In<sub>2</sub>B<sub>4</sub>As<sub>3</sub>N<sub>3</sub> in P3m1 by DFT (r2SCAN) -> density ρ 5.993 g/cm³, mean distance to the closest neighbouring atom 1.939 Å, a-axis length 2.840 Å, c-axis length 21.41 Å, mean first-shell distance at the N site 1.683 Å
V<sub>3</sub>Mo in Fm-3m by DFT (r2SCAN) -> density ρ 7.491 g/cm³, mean distance to the closest neighbouring atom 2.616 Å, a-axis length 6.042 Å, average of the 8 shortest interatomic distances from the Mo site 2.616 Å
La2O3 in R-3 by DFT (r2SCAN) -> density ρ 5.754 g/cm³, mean distance to the closest neighbouring atom 2.381 Å, a-axis length 6.266 Å, c-axis length 16.59 Å, minimum nearest-neighbour distance for La 2.367 Å; vs measured: La2O3 (P-3m1): density 6500 kg/m³, or 6.5 g/cm³
Y2GaGe in Amm2 by DFT (r2SCAN) -> density ρ 5.721 g/cm³, mean distance to the closest neighbouring atom 2.814 Å, a-axis length 3.987 Å, b lattice parameter 4.326 Å, c-axis length 10.77 Å, average of the 7 shortest interatomic distances from the Y site 3.069 Å
ordered SrSe<sub>0.25</sub>S<sub>0.5</sub>Te<sub>0.25</sub> in Pmmm by hybrid DFT (HSE06) -> density ρ 4.165 g/cm³, mean distance to the closest neighbouring atom 3.098 Å, a-axis length 4.428 Å, b lattice parameter 6.294 Å, c-axis length 8.884 Å, average of the 6 shortest interatomic distances from the Sr site 3.140 Å
AlGa<sub>3</sub>TiO<sub>8</sub> in Cm by hybrid DFT (HSE06) -> density ρ 4.854 g/cm³, mean distance to the closest neighbouring atom 1.861 Å, a-axis length 12.09 Å, b lattice parameter 2.994 Å, c-axis length 9.427 Å, β (conventional cell) 124.3 deg
RbCuS in I4/mmm by DFT (r2SCAN) -> density ρ 3.053 g/cm³, mean distance to the closest neighbouring atom 2.521 Å, a-axis length 10.89 Å, c-axis length 6.644 Å, average of the 2 shortest interatomic distances from the S site 2.131 Å
kesterite copper cadmium germanium sulfide in I-4 by DFT (r2SCAN) -> density ρ 4.605 g/cm³, mean distance to the closest neighbouring atom 2.305 Å, a-axis length 5.401 Å, c-axis length 10.89 Å, average of the 4 shortest interatomic distances from the Cd site 2.520 Å; vs measured: Cu2CdGeS4 (orthorhombic, Pmn21): density 4.6 g/cm³ (from X-ray cell)
TiNiCoAl in F-43m by DFT (r2SCAN) (remark: doubtful: a missing or small moment may come from starting with too little spin, or none) -> density ρ 6.512 g/cm³, mean distance to the closest neighbouring atom 2.517 Å, a-axis length 5.812 Å
ZrPdSi in P-6m2 by DFT (r2SCAN) -> density ρ 7.488 g/cm³, mean distance to the closest neighbouring atom 2.609 Å, a-axis length 4.241 Å, c-axis length 3.213 Å, average of the 14 shortest interatomic distances from the Zr site 2.969 Å
Ca<sub>3</sub>BPO<sub>3</sub> in P6<sub>3</sub>/mmc by DFT (r2SCAN) -> density ρ 2.659 g/cm³, mean distance to the closest neighbouring atom 1.954 Å, a-axis length 5.052 Å, c-axis length 11.87 Å, average of the 8 shortest interatomic distances from the P site 3.113 Å
Ta<sub>3</sub>PtN in Pm-3m by DFT (r2SCAN) -> density ρ 16.90 g/cm³, mean distance to the closest neighbouring atom 2.272 Å, a-axis length 4.196 Å, average of the 2 shortest interatomic distances from the Ta site 2.098 Å